Computed values

DFT-r2SCAN gives tetragonal YFe2P2 (yttrium iron phosphide) in I4/mmm a lightness (L*) of 73, a CIE a* of 2, a CIELAB yellow-blue coordinate b* of 6 and a colour coordinate C* (CIELAB) of 7.
DFT-r2SCAN gives orthorhombic Sc-Cu-In compound Sc6Cu2In in Immm a N(EF) of 0.65 per eV per atom.
DFT-r2SCAN gives Ba6Ca2RuIr3O18 in Cm an average Ba Bader charge of 1.62 e, an average Ca Bader charge of 1.56 e, an average Ru Bader charge of 2.04 e, an average Ir Bader charge of 1.94 e and an average O Bader charge of -1.15 e.
DFT-r2SCAN gives Zr2PdGa in Amm2 a Zr-4d N(EF) per eV per Zr atom of 1.21, a Pd-4d N(EF) per eV per Pd atom of 0.28, a Ga-4s N(EF) per eV per Ga atom of 0.021 and a Ga-4p N(EF) per eV per Ga atom of 0.31.
r2SCAN+rVV10 predicts that orthorhombic La4SbP3 in Pmmm has a ΔEf of -1.7 eV per atom.
DFT-r2SCAN predicts that hexagonal Zr5Ga3O (zirconium gallium oxide) in P63/mcm has a N(EF) of 0.54 per eV per atom.
r2SCAN+rVV10 predicts that triclinic BaAg2SnTe3Se in P1 has a m*_DOS (electrons) of 0.35 m₀, a Nc at 300 K of 5.1e+18 per cm³, a splitting between the lowest and second-lowest conduction bands of 1.75 eV, an effective mass of holes of 0.46 m₀, a density-of-states mass md* for holes of 0.54 m₀ and a NV (300 K) of 9.9e+18 per cm³.
DFT-r2SCAN predicts that orthorhombic Ti-Cu-Ga-Al compound TiCuGaAl in Pmmm has a Ti 3d PDOS per atom integrated over occupied states of 3.1, a centroid of the occupied Ti 3d PDOS (EF = 0) of -1.70 eV, a Cu 3d PDOS per atom integrated over occupied states of 9.7, a centroid of the occupied Cu 3d PDOS (EF = 0) of -3.33 eV, a Ga 4s PDOS per atom integrated over occupied states of 1.1 and a centroid of the occupied Ga 4s PDOS (EF = 0) of -6.97 eV.
r2SCAN+rVV10 predicts that monoclinic C13H7Cl2F4Hg2NO2 in P21 has an E_hull of 427 meV atom⁻¹, a cohesive energy of 4.68 eV per atom, a ρ of 3.34 g cm⁻³ and a heat of formation with spin-orbit effects included of -0.331 eV per atom.
DFT-HSE06 predicts that monoclinic Ba3Er2Cu2PtO10 in C2/m (remark: 4f moments left out) has a max abs(m) in Cu atomic spheres of 0.69 μ_B.
DFT-r2SCAN predicts that CrCo2Pd6 in Fmmm has a Cr 3d PDOS per atom integrated over occupied states of 4.9, a centroid of the occupied Cr 3d PDOS (EF = 0) of -2.14 eV, a Co 3d PDOS per atom integrated over occupied states of 7.6, a centroid of the occupied Co 3d PDOS (EF = 0) of -2.77 eV, a Pd 4d PDOS per atom integrated over occupied states of 9.3 and a centroid of the occupied Pd 4d PDOS (EF = 0) of -2.97 eV.
r2SCAN+rVV10 shifted to the HSE06 gap predicts that C8H12ClNO2 in Cc has a long-wavelength refractive index of 1.71, an electronic contribution to the dielectric constant of 2.94, a refractive index n (λ = 589 nm) of 1.76, a Δn(λ → ∞) of 0.303, a birefringence Δn at 589 nm of 0.349 and a Vd of 22.
DFT-r2SCAN predicts that tetragonal NaPbInF6 (sodium lead indium fluoride) in P42nm has a m*_DOS (electrons) of 3.8 m₀, a Nc at 300 K of 1.9e+20 per cm³, a splitting between the lowest and second-lowest conduction bands of 0.00 eV, an effective mass of holes of 3.0 m₀, a density-of-states mass md* for holes of 15 m₀ and a NV (300 K) of 1.5e+21 per cm³.
DFT-HSE06 predicts that rhombohedral TiSnTe2 (titanium tin telluride) in R-3m has a calculated band gap Eg of 0.0 eV.
DFT-r2SCAN gives hexagonal Sc-Zr-Al compound Sc2ZrAl6 in P6/mmm a wavelength of the dip in reflectivity of 570 nm and a reflectivity at the dip of 47 %.
DFT-r2SCAN gives trigonal Y3SeS2 in P-3m1 (remark: metallic, and in good metals electrons carry most of the heat) an electronic thermal conductivity from the Wiedemann–Franz law at 300 K of 19 W/(m K), a bulk/shear modulus ratio of 2.15, a compressional wave velocity of 5.43 km/s, a shear sound velocity of 2.91 km/s, an average sound speed v_avg of 3.25 km/s, a ΘD of 345 K and a minimum lattice thermal conductivity of 0.80 W/(m K).
r2SCAN+U gives triclinic BaLaCoNbO6 in P1 a hole mass along an axis tilted 14° from [10−1] of 3.2 m₀, a hole mass along an axis tilted 9° from [101] of 4.1 m₀ and an effective mass of holes at 15° to the ac-plane normal of 12 m₀.
r2SCAN+U predicts that monoclinic sodium titanium(III) diphosphate in P21/c has an electric field gradient Vzz at Na of -0.39 ×10²¹ V/m², a quadrupole asymmetry parameter for sodium of 0.77, a modulus of the sodium nuclear quadrupole coupling e²Qq/h of 0.974 MHz, a max. NQR freq. (Na) of 0.533 MHz, an electric field gradient Vzz at Ti of 6.06 ×10²¹ V/m² and a quadrupole asymmetry parameter for titanium of 0.04.
r2SCAN+U shifted to the HSE06 gap predicts that CuFeO3 in R-3 has a refractive index for 589 nm light polarised normal to the c axis of 4.00 and a c-axis refractive index at 589 nm of 4.31.
DFT-r2SCAN gives orthorhombic SrCuO2 an incompressibility of 101 GPa.
r2SCAN shifted to the HSE06 gap gives orthorhombic SrCeAg2F8 (strontium cerium silver fluoride) in Pmmm an index of refraction along a at a wavelength of 589 nm of 1.99, a b-axis refractive index at 589 nm of 2.21 and a c-axis refractive index at 589 nm of 1.58.
DFT-r2SCAN predicts that orthorhombic La-Zn-Ga compound La3Zn4Ga4 in Immm has a mean imaginary dielectric constant ε₂ due to interband transitions at wavelengths of 800 to 2500 nm of 32.
DFT-r2SCAN gives hexagonal Y2SnN (yttrium tin nitride) in P63/mmc an optical reflectivity R at 450 nm of 54 %, an optical reflectivity R at 550 nm of 51 %, an optical reflectivity R at 633 nm of 53 % and an optical reflectivity R at 650 nm of 54 %.
DFT-r2SCAN predicts that monoclinic Ba3AlN3 (barium aluminum nitride) in P21/c has a C11 of 82.5 GPa, a C12 of 48.5 GPa, a C13 of 55.0 GPa, a C22 of 85.4 GPa, a C23 of 44.4 GPa and a C33 of 124 GPa.